r²SCAN gives SrCuSi (P63/mmc) a ΔHf of -0.38 eV atom⁻¹.
r²SCAN predicts that double half-Heusler Ti2FeNiSb2 (I-42d) has a ΔHf of -0.58 eV atom⁻¹.
r²SCAN predicts that Cu2HfZn10 (Fmmm) has a ΔHf of -0.14 eV atom⁻¹.
r²SCAN+rVV10 gives K3Pu3S8Sn (R-3m) a ΔHf of -1.66 eV atom⁻¹.
r²SCAN predicts that Ga3Mg2Zn (Fmmm) has a ΔHf of -0.10 eV atom⁻¹.
r²SCAN predicts that Fe17Mn12 (I-43m) has a ΔHf of 0.18 eV atom⁻¹.
r²SCAN predicts that VPt5P (P4/mmm) has a ΔHf of -0.53 eV atom⁻¹.
r²SCAN+U predicts that F4FeRb (Pmmn) has a ΔHf of -2.83 eV atom⁻¹.
r²SCAN predicts that B4Fe4Sc (P4_2/n) has a ΔHf of -0.33 eV atom⁻¹.
r²SCAN predicts that InMg2O6Pa (R3) has a ΔHf of -2.95 eV atom⁻¹.
r²SCAN predicts that As2CoSc (P4/nmm) has a ΔHf of -0.77 eV atom⁻¹.
r²SCAN gives TlIrF6 (R-3) a ΔHf of -1.84 eV atom⁻¹.